First-principles data

formula; symmetry; system; method; D(E) averaged from about 0.2 eV below to about 0.2 eV above E_F [states/eV per atom]
LaCu2; P6/mmm; (11-20) surface plane, 6.4 Å thick film; DFT-PBEsol; 0.903